crystal  space group  functional  net magnetization [Bohr magnetons per atom]
Rb3MgMn2F9  P-3m1  r²SCAN+U  0.00
Heusler InCu2Gd  -  r2SCAN  0.00